Calculated properties

With DFT (r2SCAN), we obtain for MgZnAl4O8 (Cm) (+0.75% biaxial strain in the (001) plane) a volume per atom of 9.8 Å3/atom. Calculations on tetragonal ScNbO4 (P-4m2) with PW91 yield a volume per atom of 10.8 Å3/atom.